optB88-vdW//rev-vdW-DF2 gives the surface step CH3CH(CH3)NCHCHO* + O* → CH3CH(CH3)NCHCO* + OH* on the (111) face of nickel (remark: the same calculation in rev-vdW-DF2 missed its lab check) an Ea relative to separately adsorbed reactants of 1.25 eV.
DD-PBE0 on HSE06 geometries gives C on O's site next to a vacancy of O in HfO2 [Pca21] (charge -1, spin 1/2, on the O site with 3 Hf at a mean 2.10 Å and the O site with 4 Hf at a mean 2.18 Å, about C1 symmetry, nucleus: Hf with 6 O at 2.09 to 2.21 Å, with the most spin) (remark: hardly checked against measurements for such a metal; this charge is never the stable one; the electron may be partly the host's own; the orbital term is left out, and may be large; the isotropic part lacks core polarization) a ¹⁷⁷Hf isotropic hyperfine parameter a_iso of 296 MHz and an axial part (A∥ − A_iso)/2 of the ¹⁷⁷Hf hyperfine tensor of 16.4 MHz.
r2SCAN predicts that an O atom (bonded to 1 In and 2 Ga; 2.90 Å from the defect) at interstitial H (charge +1; as a hydroxyl; nearest metals In at 2.5 Å, In at 2.7 Å, In at 2.7 Å, Zn at 2.7 Å and Ga at 2.7 Å) in a-InGaZnO4 (cooling rate 3 K/ps) (remark: such values missed their lab check; a learned potential made the glass) has a ¹⁷O quadrupole coupling constant (C_Q) of 4.81 MHz and a ηQ of 0.41.
ωB97M-V//ωB97X-D3(BJ) gives the gas-phase dissociation MgBr(NH2)⁻ → Mg(NH2) + Br⁻ (remark: not checked against measurements) a ΔE_diss(0 K) of 1.58 eV.
r2SCAN+rVV10 predicts that a coherent epitaxial V film on Os(0001) (2 monolayers) has a work function of 4.22 eV, a shortest interfacial bond length to substrate Os of 2.61 Å, a Bader charge per atom in the first layer of 0.54 e, a magnitude of the topmost atomic layer's Hirshfeld magnetic moment per atom (spin only) of 1.49 μ_B and a d-band center (εd) of the topmost layer relative to EF of 0.68 eV.
rev-vdW-DF2 predicts that the reaction Ru(EtCp)2(g) → Ru(s) + 19/2 C(s) + 9/2 CH4(g) (remark: this method missed its lab check, putting depositions too far uphill) has an E_elec(products) − E_elec(reactants) of -4.77 eV, a reaction free energy ΔG(T = 200 °C, pi = 1 bar for each gas) of -7.06 eV, a reaction free energy ΔG(T = 300 °C, pi = 1 bar for each gas) of -7.48 eV and a reaction free energy ΔG(T = 400 °C, pi = 1 bar for each gas) of -7.89 eV.
r2SCAN-D4//ωB97X-D3(BJ) gives the gas-phase ion-pair formation e⁻ + Zr(NH2)2(NMe2)2 → Zr(NH2)2(NMe2)⁺ + NMe2⁻ + e⁻ (remark: not checked against measurements) a thermodynamic threshold (T = 0 K) of 8.59 eV.
r2SCAN+rVV10 with PBEsol's Born charges and ε∞ predicts that SrTiO3 (perovskite, 4 f.u.) with 1 Al-for-Ti and 1 Nb-for-Ti substitutions (lowest arrangement found, stress-free, space group P4/m, pseudocubic axes a ≤ b ≤ c, single domain at 0 K and fixed strain) (remark: this method missed its lab check; omits the quantum motion that keeps real SrTiO3 non-polar) has a differential permittivity along c averaged over fields from −1 to +1 MV/cm of 99.5, an induced polarisation along the c axis at 1 MV/cm of 8.72 μC cm⁻² and a stored energy density at 1 MV/cm along the c axis of 3.51 J/cm³.
PBEsol ΔSCF on r2SCAN geometries predicts that the vacancy–vacancy complex (V_O–V_O) in beta-gallium oxide (charge +2, on the O site with 3 Ga at 1.84 to 1.94 Å, atom: O with 4 Ga at 1.93 to 2.10 Å, 2.5 Å from the defect) (remark: such values missed their lab check) has a ΔEB(O 1s) relative to the same site in the perfect lattice of 1.00 eV and an O 1s core-level shift with respect to the site-averaged pristine bulk value of 1.12 eV.
ωB97M-V//ωB97X-D3(BJ) predicts that the gas-phase dissociation Hdmamp → CH2NMe2 + (CH3)2COH (parent molecule: 1-dimethylamino-2-methyl-2-propanol) (remark: not checked against measurements) has a D_0 of 3.22 eV.
HSE06 on r2SCAN geometries gives a Ga atom (bonded to 4 O; 3.71 Å from the defect) at an O vacancy holding two H (charge 0; as two H on metals; the missing O was bonded to 1 Ga and 3 Zn; nearest metals Ga at 1.9 Å, Zn at 2.0 Å, Zn at 2.0 Å, Zn at 2.3 Å and Ga at 3.4 Å) in amorphous In-Ga-Zn oxide (In:Ga:Zn = 1:3:6) (remark: such values missed their lab check; a learned potential made the glass) a gallium-71 quadrupolar coupling C_Q of 25.4 MHz.
rev-vdW-DF2 predicts that Rh(acac) adsorbed on Rh(111) (acac: acetylacetonate) has a shortest bond from adsorbate Rh to surface Rh of 2.52 Å, a nearest-neighbour C_ads–Rh_surf distance of 2.25 Å, a maximum C-C bond length within the adsorbate of 1.50 Å, a Rh–O bond length in the adsorbate of 2.09 Å and a C–O bond length in the adsorbate of 1.26 Å.